The initial uptake of bis(cyclopentadienyl)ruthenium after the inhibitor acetylacetone (enol) (100 Pa; a layer with a one-molecule gap in each cell wherever it stays) on bare Cu(111) vs. methylated amorphous SiO2 standing in for SiOCH, σ(Si-CH3) = 2.8 nm⁻², σ(OH) = 1.4 nm⁻² (precursor at 10 Pa) was studied in transition-state theory on r2SCAN+rVV10 (no better than guessing on published processes) (remark: this method missed its lab check on sticking probabilities; first steps on ideal surfaces, not a film's selectivity; one patch of a glass that a learned potential made; the slab may have a lower form; this approach missed its lab check on selectivity; uptake on Cu(111) is rough; uptake on SiOCH may be too low), where its log10 of the uptake rate on Cu(111) over that on SiOCH (150 °C) equals 16.9, its log10 of the uptake rate on Cu(111) over that on SiOCH (250 °C) equals 12.9 and its log10 of the uptake rate on Cu(111) over that on SiOCH (350 °C) equals 10.2.